- the aqueous cleavage of the Al-P bond of AlCl2(H2O)-PH2 (a cluster model of AlP) by HF, 3 further explicit waters, etchant at 1 mol/L, a path on which the metal first binds the new group: ωB97M-V/SMD//B3LYP-D4 (remark: this method missed its lab check; includes the metal's uptake of water; the metal may hold too few waters) Gibbs free energy of association of the separated reactants into the reactant complex at 25 °C 4.9 kJ/mol, ΔG_TS1 relative to infinitely separated reactants (transfer of 3 H), 25 °C 6.9 kJ/mol, G_rel(INT1), separated-reactant reference, intact bond and no new group other than water on the metal, 25 °C -72.4 kJ/mol, free energy of the second transition state (Al–F bond formation and hydrogen transfer) with respect to the isolated reactants at 25 °C -14.3 kJ/mol, Gibbs free energy of the second intermediate (bond intact, new non-water ligand on the metal) relative to the separated reactants at 25 °C -100.4 kJ/mol, ΔG(separated reactants → product complex) at 25 °C -119.3 kJ/mol
- aqueous oxidation of the Si-Si bond of SiH(NH2)2-SiH3 (a cluster model of silicon-rich nitride) by H2O2, extra explicit H2O: 3, etchant: 1 mol/L, reaction type: multistep oxidation: LC-ωPBE-D3(BJ)/SMD//B3LYP-D4 (remark: this method missed its lab check) Gibbs free energy of association of the separated reactants into the reactant complex at 25 °C 21.2 kJ/mol, Gibbs free energy of the intermediate (adduct) relative to the separated reactants at 25 °C -11.7 kJ/mol, ΔG‡ of TS2 for Si–O formation with Si–Si cleavage, O–O cleavage and H transfer at 25 °C, measured from the separated reactants 44.2 kJ/mol, ΔG(separated reactants → product complex) at 25 °C -561.1 kJ/mol
- aqueous cleavage of the Si-O bond of Si(OH)2-O in the ring Si(OH)2O(SiH2O)2 (a cluster model of strained SiO2) by OH⁻ with N(CH3)4⁺, with 3 extra water molecules treated explicitly, 1 mol L⁻¹ preassembled etchant, via an associative pathway: ωB97M-V/C-PCM//B3LYP-D4 (remark: this method missed its lab check) Gibbs free energy of association of the separated reactants into the reactant complex at 25 °C -33.5 kJ/mol, free energy of activation from the separated reactants to the first transition state at 25 °C (Si–O bond formation with 2 hydrogen transfers) 24.2 kJ/mol, Gibbs free energy of the intermediate (adduct) relative to the separated reactants at 25 °C -17.2 kJ/mol, ΔG of TS2 vs. separated reactants (Si–O cleavage, 25 °C) 1.5 kJ/mol, ΔG(separated reactants → product complex) at 25 °C -41.1 kJ/mol
- aqueous oxidation of the Si-P bond of SiH2(OH)-PH2 (a cluster model of phosphorus-doped silicon) by H2SO5, 3 more explicit waters, c(etchant) = 1 mol/L, etchant preassembled, oxidation in multiple steps: ωB97M-V/C-PCM//B3LYP-D4 (remark: this method missed its lab check) Gibbs free energy of association of the separated reactants into the reactant complex at 25 °C 19.7 kJ/mol, Gibbs energy of the first transition state relative to the separated reactants (P-O forms, O-O breaks and H transfer, 25 °C) 88.0 kJ/mol, Gibbs energy of the first intermediate relative to the separated reactants (with the bond whole after the oxidant has split, 25 °C) -316.7 kJ/mol, Gibbs energy of the second intermediate relative to the separated reactants (with the bond whole after the oxidant has split, 25 °C) -328.7 kJ/mol, ΔG(25 °C) for separated reactants → TS3 (H transfer accompanying Si–O formation) -320.2 kJ/mol, Gibbs energy of the third intermediate relative to the separated reactants (adduct after the oxidant has split, 25 °C) -346.4 kJ/mol
- the aqueous oxidation of the Si-Si bond of SiF-Si at a corner of a ten-atom cage cut from silicon and capped with H, as on a (111) face (a cluster model of silicon) by H2O2 with F⁻, 3 further explicit waters, etchant at 1 mol/L, its parts already together, multistep oxidation: LC-ωPBE-D3(BJ)/SMD//B3LYP-D4 (remark: this method missed its lab check) Gibbs free energy of association of the separated reactants into the reactant complex at 25 °C 27.1 kJ/mol, free energy of activation from the separated reactants to the first transition state at 25 °C (Si–O bond formation with 2 hydrogen transfers) 75.4 kJ/mol, Gibbs free energy of the intermediate (adduct) relative to the separated reactants at 25 °C 47.1 kJ/mol, ΔG‡ of TS2 for Si–O formation with Si–Si cleavage, O–O cleavage and H transfer at 25 °C, measured from the separated reactants 90.5 kJ/mol, ΔG(separated reactants → product complex) at 25 °C -470.1 kJ/mol
- cleavage of the SiF-Si backbond by NH2O⁻ in water at a corner of the H-capped Si10 cage model of Si(111), 3 extra explicit H2O, [etchant] = 1 M, associative pathway: PBE0-D3(BJ)/SMD//B3LYP-D4 (remark: this method missed its lab check) Gibbs free energy of association of the separated reactants into the reactant complex at 25 °C 25.0 kJ/mol, relative Gibbs energy of TS1 (Si-O formation, 25 °C, separated reactants taken as zero) 34.4 kJ/mol, Gibbs free energy at 25 °C of adduct intermediate Int1 referenced to the infinitely separated reactants -11.6 kJ/mol, Gibbs energy of the second transition state relative to the separated reactants (Si-O forms and Si-Si breaks, 25 °C) 45.9 kJ/mol, relative free energy of the bond-cleaved second intermediate bearing a new group on its center (25 °C, sum of isolated reactants set to zero) 34.4 kJ/mol, Gibbs energy ΔG of transition state 3 (hydrogen transfer step) with respect to infinitely separated reactants at 25 °C 31.5 kJ/mol
- the aqueous cleavage of the Si-O bond of Si(CH2CH2CF3)(CH3)2-OSiH3 (a cluster model of a silylated oxide or low-k film) by water, 3 further explicit waters, in pure water, associative path: PBE0-D3(BJ)/SMD//B3LYP-D4 (remark: this method missed its lab check) Gibbs free energy of association of the separated reactants into the reactant complex at 25 °C 22.3 kJ/mol, relative Gibbs energy of TS1 (Si-O formation, 25 °C, separated reactants taken as zero) 149.7 kJ/mol, Gibbs free energy of the intermediate (adduct) relative to the separated reactants at 25 °C 142.2 kJ/mol, G_rel of transition state 2 (H transfer and Si–O bond rupture, 25 °C, zero at the isolated reactants) 145.2 kJ/mol, ΔG(separated reactants → product complex) at 25 °C 27.1 kJ/mol
- the aqueous cleavage of the Si-C bond of Si(OH)2-CH2 in the ring Si(OH)2CH2(SiH2CH2) (a cluster model of SiC or SiCO) by HF, 3 further explicit waters, etchant at 1 mol/L, associative path: DLPNO-CCSD(T)/CBS//B3LYP-D4 plus ωB97M-V/SMD solvation (remark: this method missed its lab check) Gibbs free energy of association of the separated reactants into the reactant complex at 25 °C 25.9 kJ/mol, ΔG at 25 °C from the separated reactants to the first transition state (Si–F bond formation with hydrogen transfer) 72.4 kJ/mol, Gibbs free energy of the intermediate (adduct) relative to the separated reactants at 25 °C 67.3 kJ/mol, free energy of the second transition state (Si–C bond breaking, 2 hydrogen transfers) with respect to the isolated reactants at 25 °C 104.5 kJ/mol, ΔG(separated reactants → product complex) at 25 °C -172.3 kJ/mol
- Al–O bond cleavage in AlCl2(H2O)-OAl(OH)2(H2O) (a cluster model of Al2O3) by F⁻ in aqueous solution, 3 additional explicit water molecules, 1 M etchant, pathway in which the metal first binds the incoming group: r2SCAN-D4/SMD//B3LYP-D4 (remark: this method missed its lab check; includes the metal's uptake of water; the metal may hold too few waters; forms with a further bridge, which can be much lower, were left out) Gibbs free energy of association of the separated reactants into the reactant complex at 25 °C -33.7 kJ/mol, ΔG at 25 °C from the separated reactants to the first transition state (Al–F bond formation with hydrogen transfer) -1.6 kJ/mol, Gibbs energy with respect to the infinitely separated reactants of the intermediate with the bond intact and a new group other than water coordinated to the metal at 25 °C -68.6 kJ/mol, ΔG of TS2 vs. separated reactants (Al–O cleavage, 25 °C) -23.6 kJ/mol, ΔG(separated reactants → product complex) at 25 °C -52.0 kJ/mol
- Si-C bond cleavage in aqueous solution at the corner SiH-CH2 site of the otherwise H-capped Si4(CH2)6 cage (model cluster for SiC) by HF2⁻, direct reaction in 1 M etchant without forming an adduct, 3 extra explicit solvent waters: ωB97M-V/SMD//B3LYP-D4 (remark: this method missed its lab check) Gibbs free energy of association of the separated reactants into the reactant complex at 25 °C 26.4 kJ/mol, Gibbs energy of the transition state relative to the separated reactants (Si-F forming, Si-C breaking and H transfer, 25 °C) 161.2 kJ/mol, ΔG(separated reactants → product complex) at 25 °C -52.7 kJ/mol
- In-N bond breaking by H2O in the water-solvated InF2(H2O)-NHIn(OH)2(H2O) cluster model of InN, neat H₂O, hydrolytic route, 3 added explicit H₂O: ωB97M-V/C-PCM//B3LYP-D4 (remark: this method missed its lab check; includes the metal's uptake of water; the metal may hold too few waters; forms with a further bridge, which can be much lower, were left out) Gibbs free energy of association of the separated reactants into the reactant complex at 25 °C -79.6 kJ/mol, TS ΔG relative to infinitely separated reactants, In-N cleavage and H transfer, 25 °C -9.0 kJ/mol, ΔG(separated reactants → product complex) at 25 °C -91.7 kJ/mol
- cleavage of the Si(OH)-Si backbond by NH2O⁻ in water at a corner of the H-capped Si10 cage model of Si(111), 3 extra explicit H2O, [etchant] = 1 M, associative pathway: ωB97M-V/SMD//B3LYP-D4 (remark: this method missed its lab check) Gibbs free energy of association of the separated reactants into the reactant complex at 25 °C -26.8 kJ/mol, ΔG at 25 °C from the separated reactants to the first transition state (Si–O bond formation with hydrogen transfer) 12.0 kJ/mol, Gibbs free energy at 25 °C of adduct intermediate Int1 referenced to the infinitely separated reactants -13.7 kJ/mol, relative free energy of the bond-cleaved second intermediate bearing a new group on its center (25 °C, sum of isolated reactants set to zero) -10.2 kJ/mol, Gibbs energy ΔG of transition state 3 (hydrogen transfer step) with respect to infinitely separated reactants at 25 °C 8.7 kJ/mol, ΔG(separated reactants → product complex) at 25 °C -86.2 kJ/mol
- the aqueous cleavage of the Si-N bond of Si(CH2SiH3)(OH)2-NHSiH3 (a cluster model of SiCN) by HF2⁻ with NH4⁺, 3 further explicit waters, etchant at 1 mol/L, its parts already together, associative path: r2SCAN-D4/SMD//B3LYP-D4 (remark: this method missed its lab check) Gibbs free energy of association of the separated reactants into the reactant complex at 25 °C 7.8 kJ/mol, relative Gibbs energy of TS1 (Si-F formation, 25 °C, separated reactants taken as zero) 51.7 kJ/mol, Gibbs free energy of the intermediate (adduct) relative to the separated reactants at 25 °C 4.8 kJ/mol, ΔG of TS2 vs. separated reactants (Si–N cleavage, 25 °C) 5.8 kJ/mol, ΔG(separated reactants → product complex) at 25 °C -33.0 kJ/mol
- NH3-assisted Ge-Si hydrolysis step in aqueous etching of SiGe (modeled by the Ge(SiH3)2(OH)-SiH3 cluster), 3 extra explicit H2O, [etchant] = 1 M, associative pathway: PBE0-D3(BJ)/SMD//B3LYP-D4 (remark: this method missed its lab check) Gibbs free energy of association of the separated reactants into the reactant complex at 25 °C 11.6 kJ/mol, Gibbs free energy at 25 °C of adduct intermediate Int1 referenced to the infinitely separated reactants 47.9 kJ/mol, relative free energy of the bond-cleaved second intermediate bearing a new group on its center (25 °C, sum of isolated reactants set to zero) 114.9 kJ/mol, Gibbs energy ΔG of transition state 3 (hydrogen transfer step) with respect to infinitely separated reactants at 25 °C 117.2 kJ/mol, ΔG(separated reactants → product complex) at 25 °C 17.6 kJ/mol
- Al–N bond cleavage in AlCl2(H2O)-NH2 (a cluster model of AlN) by HF in aqueous solution, 3 additional explicit water molecules, 1 M etchant, pathway in which the metal first binds the incoming group: ωB97M-V/C-PCM//B3LYP-D4 (remark: this method missed its lab check; includes the metal's uptake of water; the metal may hold too few waters) Gibbs free energy of association of the separated reactants into the reactant complex at 25 °C -25.9 kJ/mol, relative Gibbs energy of TS1 (Al-F formation, 25 °C, separated reactants taken as zero) 34.2 kJ/mol, Gibbs energy with respect to the infinitely separated reactants of the intermediate with the bond intact and a new group other than water coordinated to the metal at 25 °C -59.5 kJ/mol, G_rel of transition state 2 (H transfer and Al–N bond rupture, 25 °C, zero at the isolated reactants) 1.9 kJ/mol, ΔG(separated reactants → product complex) at 25 °C -48.7 kJ/mol
- aqueous cleavage of the Si-O bond of Si(OH)3-OC2H5 (a cluster model of deposited SiO2) by water (helped by H3PO4), 3 extra explicit H2O, [etchant] = 1 M, associative pathway: PBE0-D3(BJ)/SMD//B3LYP-D4 (remark: this method missed its lab check) Gibbs free energy of association of the separated reactants into the reactant complex at 25 °C 13.4 kJ/mol, Gibbs free energy at 25 °C of adduct intermediate Int1 referenced to the infinitely separated reactants 67.3 kJ/mol, relative free energy of the second transition structure (H transfer) at 25 °C, with the sum of the isolated reactants set to zero 63.0 kJ/mol, second-intermediate free energy referenced to the free reactants (adduct, 25 °C) 64.8 kJ/mol, ΔG(separated reactants → product complex) at 25 °C -0.4 kJ/mol
- aqueous Si-N scission of SiH(OH)2-NHSiH3 (SiN cluster model) by 2 HF, with 3 extra water molecules treated explicitly, 1 mol L⁻¹ preassembled etchant, via an associative pathway: PBE0-D3(BJ)/SMD//B3LYP-D4 (remark: this method missed its lab check) Gibbs free energy of association of the separated reactants into the reactant complex at 25 °C 20.6 kJ/mol, relative Gibbs energy of TS1 (Si-F formation, 25 °C, separated reactants taken as zero) 47.2 kJ/mol, Gibbs free energy of the intermediate (adduct) relative to the separated reactants at 25 °C -10.0 kJ/mol, ΔG(separated reactants → product complex) at 25 °C -48.7 kJ/mol
- the aqueous cleavage of the Si-H bond of Si(OH)-H on an edge of a ten-atom cage cut from silicon and capped with H, as on a (100) face (a cluster model of silicon) by HF2⁻ with NH4⁺, 3 further explicit waters, etchant at 1 mol/L, its parts already together, direct path with no adduct: ωB97M-V/SMD//B3LYP-D4 (remark: this method missed its lab check) Gibbs free energy of association of the separated reactants into the reactant complex at 25 °C 23.6 kJ/mol, G(TS) − ΣG(isolated reactants) at 25 °C for Si–F formation and Si–H scission with transfer of 2 H 94.9 kJ/mol, ΔG(separated reactants → product complex) at 25 °C -64.3 kJ/mol
- Si-Si bond cleavage in Si(OH)3-SiH2F (a cluster model of silicon) by HF in aqueous solution, 3 extra explicit H2O, [etchant] = 1 M, associative pathway: ωB97M-V/SMD//B3LYP-D4 (remark: this method missed its lab check) Gibbs free energy of association of the separated reactants into the reactant complex at 25 °C 21.5 kJ/mol, free energy of activation from the separated reactants to the first transition state at 25 °C (Si–F bond formation with 2 hydrogen transfers) 40.8 kJ/mol, Gibbs free energy at 25 °C of adduct intermediate Int1 referenced to the infinitely separated reactants 29.5 kJ/mol, Gibbs free energy ΔG at 25 °C of the second transition state, in which the Si–Si bond breaks, referenced to infinitely separated reactants 74.0 kJ/mol, relative free energy of the bond-cleaved second intermediate bearing a new group on its center (25 °C, sum of isolated reactants set to zero) 48.2 kJ/mol, free energy at 25 °C of the third activated complex (3 hydrogen transfers) with the separated reactants taken as zero 49.5 kJ/mol
- H3O⁺-assisted Si–O bond scission by HF in the gallium silicate cluster SiF3-OGa(OH)2(H2O) in water, with 3 extra water molecules treated explicitly, 1 mol L⁻¹ preassembled etchant, via an associative pathway: PBE0-D3(BJ)/SMD//B3LYP-D4 (remark: this method missed its lab check; includes the metal's uptake of water; the metal may hold too few waters; forms with a further bridge, which can be much lower, were left out) Gibbs free energy of association of the separated reactants into the reactant complex at 25 °C -39.0 kJ/mol, relative Gibbs energy of TS1 (Si-F formation, 25 °C, separated reactants taken as zero) -14.2 kJ/mol, Gibbs free energy at 25 °C of adduct intermediate Int1 referenced to the infinitely separated reactants -33.7 kJ/mol, relative Gibbs energy of TS2 (2 H transfers, 25 °C, separated reactants = 0) -13.6 kJ/mol, second-intermediate free energy referenced to the free reactants (adduct, 25 °C) -21.7 kJ/mol, ΔG(25 °C) for separated reactants → TS3 (H transfer accompanying Si–O formation) -7.5 kJ/mol
- the aqueous cleavage of the Si-O bond of SiH2(GeH3)-OH (a cluster model of SiGe) by water, 3 further explicit waters, in pure water, associative path: PBE0-D3(BJ)/SMD//B3LYP-D4 (remark: this method missed its lab check) Gibbs free energy of association of the separated reactants into the reactant complex at 25 °C 10.0 kJ/mol, Gibbs free energy of the intermediate (adduct) relative to the separated reactants at 25 °C 87.0 kJ/mol, ΔG(separated reactants → product complex) at 25 °C 8.9 kJ/mol
- the aqueous cleavage of the Si-O bond of Si-OH at a corner of the cube Si8O12, whose other corners bear H (a cluster model of SiO2) by HF2⁻, 3 further explicit waters, etchant at 1 mol/L, associative path: ωB97M-V/SMD//B3LYP-D4 (remark: this method missed its lab check) Gibbs free energy of association of the separated reactants into the reactant complex at 25 °C 25.3 kJ/mol, relative Gibbs energy of TS1 (Si-F formation, 25 °C, separated reactants taken as zero) 52.3 kJ/mol, Gibbs free energy at 25 °C of adduct intermediate Int1 referenced to the infinitely separated reactants 34.9 kJ/mol, relative Gibbs energy of TS2 (2 H transfers, 25 °C, separated reactants = 0) 57.6 kJ/mol, second-intermediate free energy referenced to the free reactants (adduct, 25 °C) 44.0 kJ/mol, free energy of the third transition state (Si-O bond breaking) with respect to the isolated reactants at 25 °C 53.2 kJ/mol
- cleavage of the Si–O bond by aqueous HF2⁻ in the Si(OSiH3)(OH)2-OSiH3 cluster model of SiO2, A-type (associative) path, +1 explicit H2O, 1 M etchant: r2SCAN-D4/SMD//B3LYP-D4 (remark: this method missed its lab check; with so few waters the separated reactants lie too high, so the etchant seems too reactive) Gibbs free energy of association of the separated reactants into the reactant complex at 25 °C 0.4 kJ/mol, relative Gibbs energy of TS1 (Si-F formation, 25 °C, separated reactants taken as zero) 38.2 kJ/mol, Gibbs free energy of the intermediate (adduct) relative to the separated reactants at 25 °C 21.0 kJ/mol, G_rel of transition state 2 (H transfer and Si–O bond rupture, 25 °C, zero at the isolated reactants) 31.2 kJ/mol, ΔG(separated reactants → product complex) at 25 °C 1.9 kJ/mol
- the aqueous cleavage of the Ge-Ge bond of Ge(OH)2-Ge on an edge of a ten-atom cage cut from germanium and capped with H, as on a (100) face (a cluster model of germanium) by water, 3 further explicit waters, in pure water, direct path with no adduct: r2SCAN-D4/SMD//B3LYP-D4 (remark: this method missed its lab check) Gibbs free energy of association of the separated reactants into the reactant complex at 25 °C 3.2 kJ/mol, free energy at 25 °C of the bond-cleaved intermediate with a new group on the centre, relative to the isolated reactants 109.7 kJ/mol, relative free energy of the second transition structure (H transfer) at 25 °C, with the sum of the isolated reactants set to zero 105.6 kJ/mol, ΔG(separated reactants → product complex) at 25 °C 22.2 kJ/mol
- aqueous scission of the gallium–oxygen bond in Ga(OH)F(H2O)-OGa(OH)2(H2O) (a molecular model for Ga2O3) by HF in the presence of H3O⁺, 1 M pre-complexed etchant, +3 explicit H2O, new metal-ligand bond forms first: PBE0-D3(BJ)/SMD//B3LYP-D4 (remark: this method missed its lab check; includes the metal's uptake of water; the metal may hold too few waters; forms with a further bridge, which can be much lower, were left out) Gibbs free energy of association of the separated reactants into the reactant complex at 25 °C -42.5 kJ/mol, relative Gibbs energy of TS1 (Ga-F formation, 25 °C, separated reactants taken as zero) -31.7 kJ/mol, Gibbs free energy at 25 °C of intermediate Int1 (after the metal binds a new ligand other than water, before bond cleavage) referenced to the infinitely separated reactants -55.9 kJ/mol, relative free energy of the second transition structure (H transfer) at 25 °C, with the sum of the isolated reactants set to zero -26.4 kJ/mol, Gibbs free energy of the second intermediate (bond intact, new non-water ligand on the metal) relative to the separated reactants at 25 °C -24.3 kJ/mol, free energy of the third transition state (Ga-O bond breaking) with respect to the isolated reactants at 25 °C -29.3 kJ/mol
- cleavage of the Ga–N bond by aqueous HF2⁻ in the GaF2(H2O)-NHGa(OH)2(H2O) cluster model of GaN, 3 additional explicit water molecules, 1 M etchant, pathway in which the metal first binds the incoming group: r2SCAN-D4/SMD//B3LYP-D4 (remark: this method missed its lab check; includes the metal's uptake of water; the metal may hold too few waters; forms with a further bridge, which can be much lower, were left out) Gibbs free energy of association of the separated reactants into the reactant complex at 25 °C -22.7 kJ/mol, relative Gibbs energy of TS1 (Ga-F formation, 25 °C, separated reactants taken as zero) 1.3 kJ/mol, Gibbs free energy at 25 °C of intermediate Int1 (after the metal binds a new ligand other than water, before bond cleavage) referenced to the infinitely separated reactants -36.3 kJ/mol, G_rel(TS2) at 25 °C (Ga–F bond making, isolated reactants = 0) -9.0 kJ/mol, Gibbs free energy of the second intermediate (bond intact, new non-water ligand on the metal) relative to the separated reactants at 25 °C -51.0 kJ/mol, ΔG(separated reactants → product complex) at 25 °C -56.7 kJ/mol
- NH2O⁻-induced Ge–Ge cleavage of GeH(GeH3)2-GeH3 in water (cluster model for Ge), direct reaction in 1 M etchant without forming an adduct, 3 extra explicit solvent waters: LC-ωPBE-D3(BJ)/SMD//B3LYP-D4 (remark: this method missed its lab check) Gibbs free energy of association of the separated reactants into the reactant complex at 25 °C 23.8 kJ/mol, free energy at 25 °C of the bond-cleaved intermediate with a new group on the centre, relative to the isolated reactants 98.8 kJ/mol, relative free energy of the second transition structure (H transfer) at 25 °C, with the sum of the isolated reactants set to zero 136.5 kJ/mol, ΔG(separated reactants → product complex) at 25 °C 53.4 kJ/mol
- aqueous silicon oxynitride etch step in which water breaks the Si-O bond of the model cluster Si(NH2)2(OH)-OSiH3 with the help of NH3, 3 extra explicit H2O, [etchant] = 1 M, associative pathway: ωB97M-V/C-PCM//B3LYP-D4 (remark: this method missed its lab check) Gibbs free energy of association of the separated reactants into the reactant complex at 25 °C 35.6 kJ/mol, ΔG at 25 °C from the separated reactants to the first transition state (Si–O bond formation with hydrogen transfer) 60.2 kJ/mol, Gibbs free energy at 25 °C of adduct intermediate Int1 referenced to the infinitely separated reactants 31.2 kJ/mol, relative free energy of the second transition structure (H transfer) at 25 °C, with the sum of the isolated reactants set to zero 44.1 kJ/mol, second-intermediate free energy referenced to the free reactants (adduct, 25 °C) 2.0 kJ/mol, free energy at 25 °C of the third activated complex (2 hydrogen transfers) with the separated reactants taken as zero 45.0 kJ/mol
- aqueous cleavage of the Ge-O bond of Ge(GeH3)2(OH)-OGeH3 (a cluster model of germanium's native oxide) by HF with H3O⁺, microsolvated by 3 additional H2O, c(preassociated etchant) = 1 mol/L, direct path without an adduct: PBE0-D3(BJ)/SMD//B3LYP-D4 (remark: this method missed its lab check) Gibbs free energy of association of the separated reactants into the reactant complex at 25 °C 2.1 kJ/mol, ΔG‡ relative to separated reactants (Ge–F forming, Ge–O breaking, 3 H transfers, 25 °C) 24.2 kJ/mol, ΔG(separated reactants → product complex) at 25 °C -3.3 kJ/mol
- Sn-O bond breaking by H2O in the water-solvated Sn(OH)3-OSn(OH)3 cluster model of SnO2, neat H₂O, hydrolytic route, 4 added explicit H₂O: ωB97M-V/SMD//B3LYP-D4 (remark: this method missed its lab check; includes the metal's uptake of water; the metal may hold too few waters; forms with a further bridge, which can be much lower, were left out) Gibbs free energy of association of the separated reactants into the reactant complex at 25 °C -104.8 kJ/mol, TS ΔG relative to infinitely separated reactants, Sn-O cleavage and H transfer, 25 °C -60.6 kJ/mol, ΔG(separated reactants → product complex) at 25 °C -79.1 kJ/mol
- Ge–Si bond oxidation in GeH2(OH)-SiH3 (SiGe model cluster) by aqueous ClO⁻, extra explicit H2O: 3, etchant: 1 mol/L, reaction type: multistep oxidation: DLPNO-CCSD(T)/CBS//B3LYP-D4 plus ωB97M-V/SMD solvation (remark: this method missed its lab check) Gibbs free energy of association of the separated reactants into the reactant complex at 25 °C 24.9 kJ/mol, Gibbs free energy of the intermediate (adduct) relative to the separated reactants at 25 °C 41.7 kJ/mol, ΔG of TS2 relative to the separated reactants (Si–O formation, Ge–Si and O–Cl cleavage, 25 °C) 51.9 kJ/mol, ΔG(separated reactants → product complex) at 25 °C -411.5 kJ/mol
- cleavage of the Si–Ge bond by aqueous OH⁻ in the Si(OH)3-Ge(GeH3)3 cluster model of SiGe, 3 extra explicit H2O, [etchant] = 1 M, associative pathway: PBE0-D3(BJ)/SMD//B3LYP-D4 (remark: this method missed its lab check) Gibbs free energy of association of the separated reactants into the reactant complex at 25 °C -20.5 kJ/mol, relative Gibbs energy of TS1 (Si-O formation, 25 °C, separated reactants taken as zero) 39.8 kJ/mol, Gibbs free energy at 25 °C of adduct intermediate Int1 referenced to the infinitely separated reactants 4.1 kJ/mol, relative free energy of the bond-cleaved second intermediate bearing a new group on its center (25 °C, sum of isolated reactants set to zero) -60.2 kJ/mol, Gibbs energy ΔG of transition state 3 (hydrogen transfer step) with respect to infinitely separated reactants at 25 °C -36.2 kJ/mol, ΔG(separated reactants → product complex) at 25 °C -84.3 kJ/mol